With DFT (r2SCAN), we obtain for tetragonal Cs2KMn2F7 (space group I4/mmm, no. 139) a largest local magnetic moment (spin contribution) of 4.600 Bohr magnetons.